| Crystal | Space group | System | Method | Remark | Formation energy [eV] |
|---|---|---|---|---|---|
| TiMoS2Te2 | P3m1 | neutral Ti-on-Mo antisite, 24-atom cell, from the pure elements | PET-MAD-S 1.6 (machine-learned potential) | doubtful: it includes the strain energy of another functional's geometry | -1.43 |
| cubic CuNi₂O₄ | Fd3̄m | neutral Cu vacancy, 28-atom cell, from the pure elements | PBE | doubtful: it includes the strain energy of another functional's geometry | 1.17 |
| hexagonal ordered W₀.₈Mo₀.₂N | P6̄m2 | neutral Mo vacancy, 40-atom cell, from the pure elements | PET-OMAD-S (machine-learned potential) | - | -1.40 |
| FeB-type TiSi | Pnma | neutral Si vacancy, 32-atom cell, Ti-rich | PBE | - | 1.18 |
| orthorhombic GdScSi₂ | Amm2 | neutral Si vacancy (site 1 of 2), 28-atom cell, from the pure elements | PBE | - | 2.27 |
| trigonal CoNi₂Si₆ | P3̄m1 | neutral Si vacancy (next to 4 Ni), 36-atom cell, from the pure elements | MACE-MPA-0 (machine-learned potential) | - | 0.84 |
| hexagonal NaYPd₁₀ | P6/mmm | neutral Pd vacancy (12-fold site), 36-atom cell, from the pure elements | PET-OMAD-S (machine-learned potential) | - | 1.09 |
| monoclinic In₄Al₃P₅As₂ | Cm | neutral P-on-As antisite defect (next to 1 Al and 3 In), 42-atom cell, from the pure elements | MACE-MPA-0 (machine-learned potential) | - | -0.25 |
| moncheite (PtTe₂) | - | neutral Pt interstitial, 27-atom cell, Te-rich | PBE+D3(BJ) | doubtful | 2.33 |
| CdAs2 | I4122 | neutral Cd-on-As antisite, 24-atom cell, As-rich | r²SCAN | - | 2.38 |
| tetragonal TaVN | P4/nmm | neutral vanadium-on-Ta antisite defect, 24-atom cell, from the pure elements | PET-OMAD-S (machine-learned potential) | - | 0.44 |
| rhombohedral CoNiSi₄ | R3̄m | neutral Ni-on-Co antisite defect, 24-atom cell, from the pure elements | PBEsol | - | 0.48 |
| pyrite PtP₂ | - | neutral P vacancy, 24-atom cell, Pt-rich | revTPSS | doubtful: it includes the strain energy of another functional's geometry | 2.72 |
| CoNi2S4 | I41/amd | neutral C interstitial, 28-atom cell, from the pure elements | LDA | doubtful: it includes the strain energy of another functional's geometry | 2.97 |
| K2TiF6 | P-3m1 | neutral K vacancy, 27-atom cell, from the pure elements | PBEsol | - | 7.03 |
| orthorhombic MgCdZn₂S₄ | Amm2 | neutral Cd vacancy, 32-atom cell, from the pure elements | LAK | doubtful: it includes the strain energy of another functional's geometry | 4.37 |